DFT results

crystal; space group; theory; result
BaYCuTeS2; Cmcm; r2SCAN+rVV10; "Vzz(S) 4.16 ×10²¹ V/m²; S-site field-gradient asymmetry parameter 0.37; absolute value of eQV_zz/h at the sulfur nucleus 6.97 MHz; highest ν_NQR(S) 3.57 MHz"
Rb2Ba(SeO3)2; R-3m; r2SCAN+rVV10; "Vzz(Rb) 2.33 ×10²¹ V/m²; Rb-site field-gradient asymmetry parameter 0.00; absolute value of eQV_zz/h at the rubidium nucleus 7.51 MHz; highest ν_NQR(Rb) 3.75 MHz; Vzz(Ba) 2.37 ×10²¹ V/m²; Ba-site field-gradient asymmetry parameter 0.00"